First-principles data

bare Cu(111) surface, methoxo(methyl)bis(methylcyclopentadienyl)hafnium adsorbed on a full inhibitor layer of acetylacetone (enol) (bound by Hacac → C5H7O2* + ½ H2; 2.7 per nm²), less one molecule per cell,, supercell area of 1.48 nm² / rev-vdW-DF2//r²SCAN+rVV10 (remark: not checked against measurements) / molecular adsorption energy (negative if bound): -0.97 eV
bare Ru(0001) surface, bis(ethylcyclopentadienyl)ruthenium adsorbed on a full inhibitor layer of hexafluoroacetylacetone (enol) (bound by Hhfac → C5HO2F6* + ½ H2; 2.5 per nm²), supercell area of 1.57 nm² / r²SCAN+rVV10 (remark: not checked against measurements) / molecular adsorption energy (negative if bound): -0.74 eV
bare W(110) surface, Hf(NO3)4 adsorbed on a full inhibitor layer of acetic acid (bound by AcOH → C2H3O2* + ½ H2; 7.4 per nm²), supercell area of 1.48 nm² / optB88-vdW//r²SCAN+rVV10 (remark: not checked against measurements; the adsorbed precursor is ionized, so this holds only at about one per cell) / molecular adsorption energy (negative if bound): -1.13 eV
amorphous SiO2 with 4.1 OH per 100 Å² of surface, tetrakis(dimethylamido)hafnium adsorbed on a full inhibitor layer of 1,3-diisopropylimidazol-2-ylidene (bound by IiPr + H* → C9H17N2*; 0.7 per nm²), supercell area of 1.45 nm² / ωB97M-V//r²SCAN+rVV10 (remark: not checked against measurements; includes a rearrangement of the surface; one patch of a glass that a learned potential made; the slab has a lower form) / molecular adsorption energy (negative if bound): -1.55 eV
amorphous Si3N4 film surface with NH2 and NH site densities of 4.3 and 4.3 nm⁻², respectively, Mo(CO)6 adsorbed on a full inhibitor layer of trichloro(propyl)silane (bound by Si(nPr)Cl3 + H* → SiC3H7Cl2* + HCl; 2.6 per nm²), less one molecule per cell,, supercell area of 1.16 nm² / optB88-vdW//r²SCAN+rVV10 (remark: not checked against measurements; one patch of a glass that a learned potential made; the slab has a lower form) / molecular adsorption energy (negative if bound): -0.67 eV
amorphous HfO2 with 6.7 OH per 100 Å² of surface, tetrakis(tert-butoxo)hafnium adsorbed on a full inhibitor layer of (dimethylamino)trimethylsilane (bound by SiMe3(NMe2) + H* → SiC3H9* + C2H7N; 2.5 per nm²), less one molecule per cell,, supercell area of 1.19 nm² / rev-vdW-DF2//r²SCAN+rVV10 (remark: not checked against measurements; crowded by its periodic images; one patch of a glass that a learned potential made) / molecular adsorption energy (negative if bound): -1.10 eV
clean TiN (100) facet, tetrakis(dimethylamido)hafnium adsorbed on a full inhibitor layer of acetic acid (bound by AcOH → C2H3O2* + ½ H2; 5.6 per nm²), less one molecule per cell,, supercell area of 1.78 nm² / rev-vdW-DF2//r²SCAN+rVV10 (remark: not checked against measurements; its electronic state is in doubt) / molecular adsorption energy (negative if bound): -0.97 eV
Cu2O(100) surface bearing 5.6 bridging OH groups per nm², representing the native oxide of copper, HfCl4 adsorbed on a full inhibitor layer of aniline (bound by aniline + OH* → C6H6N* + H2O; 4.2 per nm²), less one molecule per cell,, supercell area of 1.43 nm² / rev-vdW-DF2//r²SCAN+rVV10 (remark: not checked against measurements) / molecular adsorption energy (negative if bound): -0.96 eV
bare Mo(110) surface, bis(ethylcyclopentadienyl)ruthenium adsorbed on a full inhibitor layer of 3-hexyne (bound by hexyne → C6H9* + ½ H2; 3.3 per nm²), less one molecule per cell,, supercell area of 1.54 nm² / rev-vdW-DF2//r²SCAN+rVV10 (remark: not checked against measurements) / molecular adsorption energy (negative if bound): -0.62 eV
Si(110), with one H on each top Si atom, methylsilane adsorbed, 1.25 nm² cell / optB88-vdW//r²SCAN+rVV10 (remark: not checked against measurements) / molecular adsorption energy (negative if bound): -0.29 eV
amorphous Al2O3 with 7.2 OH per 100 Å² of surface, WCl5 adsorbed on a full inhibitor layer of bis(dimethylamino)dimethylsilane (bound by SiMe2(NMe2)2 + H* → SiC4H12N* + C2H7N; 1.8 per nm²), supercell area of 1.11 nm² / r²SCAN+rVV10 (remark: not checked against measurements; it binds more strongly between the inhibitors; one patch of a glass that a learned potential made; the slab has a lower form) / molecular adsorption energy (negative if bound): -0.96 eV